Si monomer on Pd(100)
functional: transition-state theory on PBEsol
remark: the same calculation in r2SCAN+rVV10 missed its lab check on barriers; the prefactor is assumed, and may be tenfold off
surface exchange rate per path for the adatom at 25 °C: 1400 s⁻¹
surface exchange rate per path for the adatom at 100 °C: 130000 s⁻¹
surface exchange rate per path for the adatom at 250 °C: 2.2e+07 s⁻¹
surface exchange rate per path for the adatom at 400 °C: 3.9e+08 s⁻¹